Simulation summary

[r²SCAN] Ba3Al10TiO20 (space group C2/m): 5p orbital population per Ba atom (occupied states) = 5.9, occupied Ba 5p band centre relative to the VBM = -10.00 eV, 3p orbital population per Al atom (occupied states) = 0.7, occupied Al 3p band centre relative to the VBM = -3.26 eV, 3d orbital population per Ti atom (occupied states) = 1.9, occupied Ti 3d band centre relative to the VBM = -3.13 eV
[r²SCAN+rVV10] C30H48O2 (space group P-1): 2p orbital population per C atom (occupied states) = 3.0, occupied C 2p band centre relative to the VBM = -4.97 eV, 1s orbital population per H atom (occupied states) = 0.7, occupied H 1s band centre relative to the VBM = -5.27 eV, 2p orbital population per O atom (occupied states) = 4.3, occupied O 2p band centre relative to the VBM = -5.06 eV
[r²SCAN] LaMgNiCd (space group Cmc21): 4d orbital population per Cd atom (occupied states) = 9.9, occupied Cd 4d band center relative to the Fermi level = -8.82 eV
[r²SCAN] Ba3Pd4Sn2 (space group C2/m): 5p orbital population per Sn atom (occupied states) = 3.2, occupied Sn 5p band center relative to the Fermi level = -2.31 eV
[r²SCAN] ScGaAl (space group Immm): 3p orbital population per Al atom (occupied states) = 2.2, occupied Al 3p band center relative to the Fermi level = -3.50 eV
[r²SCAN] Nb2Pd3Cu (space group P4/mmm): 4d orbital population per Nb atom (occupied states) = 4.2, occupied Nb 4d band center relative to the Fermi level = -2.27 eV, 4d orbital population per Pd atom (occupied states) = 9.2, occupied Pd 4d band center relative to the Fermi level = -3.45 eV, 3d orbital population per Cu atom (occupied states) = 9.8, occupied Cu 3d band center relative to the Fermi level = -2.18 eV
[r²SCAN+rVV10] Ga3I2Br (space group Cmcm): 4s orbital population per Ga atom (occupied states) = 1.4, occupied Ga 4s band centre relative to the VBM = -5.58 eV, 4p orbital population per Ga atom (occupied states) = 1.6, 5p orbital population per I atom (occupied states) = 5.1, occupied I 5p band centre relative to the VBM = -2.82 eV, 4p orbital population per Br atom (occupied states) = 5.2
[r²SCAN] Ti4Cr2Si5 (space group Ibam): 3d orbital population per Ti atom (occupied states) = 3.1, occupied Ti 3d band center relative to the Fermi level = -1.95 eV, 3d orbital population per Cr atom (occupied states) = 5.3, occupied Cr 3d band center relative to the Fermi level = -2.34 eV, 3p orbital population per Si atom (occupied states) = 3.0, occupied Si 3p band center relative to the Fermi level = -3.71 eV
[r²SCAN+rVV10] Rb2BaCdSb2 (space group Pmc21): 5s orbital population per Sb atom (occupied states) = 1.8, occupied Sb 5s band centre relative to the VBM = -8.13 eV, 5p orbital population per Sb atom (occupied states) = 4.7, occupied Sb 5p band centre relative to the VBM = -1.17 eV
[r²SCAN] RbYb(SO4)2 (space group P2/c): 3p orbital population per S atom (occupied states) = 1.2, occupied S 3p band centre relative to the VBM = -6.13 eV, 2p orbital population per O atom (occupied states) = 4.9, occupied O 2p band centre relative to the VBM = -2.82 eV
[r²SCAN] Sn2O(SO4) (space group P-421c): 5s orbital population per Sn atom (occupied states) = 1.7, occupied Sn 5s band centre relative to the VBM = -3.38 eV, 5p orbital population per Sn atom (occupied states) = 1.1, occupied Sn 5p band centre relative to the VBM = -2.99 eV, 3p orbital population per S atom (occupied states) = 1.2, occupied S 3p band centre relative to the VBM = -7.16 eV
[r²SCAN] Ca2Pt3Sn (space group R-3m): 5d orbital population per Pt atom (occupied states) = 9.2, occupied Pt 5d band center relative to the Fermi level = -3.37 eV, 5s orbital population per Sn atom (occupied states) = 1.5, occupied Sn 5s band center relative to the Fermi level = -8.38 eV, 5p orbital population per Sn atom (occupied states) = 3.2, occupied Sn 5p band center relative to the Fermi level = -3.82 eV